We ran r2SCAN on HSE06 geometries on a Mg–Nb defect pair (MgHf–NbHf) in m-HfO2 (charge -2, spin 1/2, about C1 symmetry, nucleus: O with 3 Hf at 2.15 to 2.25 Å and 1 Nb at 2.18 Å, 2.18 Å from the atom with the most spin) (remark: in a test radical the isotropic part was over 25% off the all-electron value) and found that its ¹⁷O A_iso is -1.80 MHz and its ¹⁷O anisotropic hfi parameter (A∥ − a)/2 is -3.91 MHz.